1. Bi2Sb2Se3STe2 (R3m): PBE+D3(BJ) D_calc 6.942 g/cm^3, avg. NN distance r_NN 2.853 Å, a 8.286 Å, c lattice constant 28.62 Å